1. indium monosulfide (InS) in I4/mcm, No. 140, uniaxially strained by -2.25% along [110]: LDA lattice parameter a 7.527 angstrom, cell length c 6.501 angstrom, crystal density 5.301 g/cm3, mean nearest-neighbour distance 2.654 angstrom, d_min(S–first shell) 2.473 angstrom, longest S bond length in the first coordination shell 2.478 angstrom [measured: unstrained InS (Pnnm): density 5.18 g/cm³]
2. WPI in P-6m2, at 8 GPa: PBE+D3(BJ) lattice parameter a 3.241 angstrom, cell length c 11.92 angstrom, crystal density 10.46 g/cm3, mean nearest-neighbour distance 2.586 angstrom, d_min(W–first shell) 2.416 angstrom, longest W bond length in the first coordination shell 2.756 angstrom
3. O6 Ru1 Sr2 Ti1 in P4/mmm, No. 123, (001) biaxial strain, ε = -3%: PBE lattice parameter a 5.446 angstrom, cell length c 3.979 angstrom, crystal density 5.913 g/cm3, mean nearest-neighbour distance 2.090 angstrom, d_min(Ru–first shell) 1.943 angstrom, longest Ru bond length in the first coordination shell 1.990 angstrom
4. PbNbVO6 in R3: PBE+U lattice parameter a 10.35 angstrom, cell length c 12.06 angstrom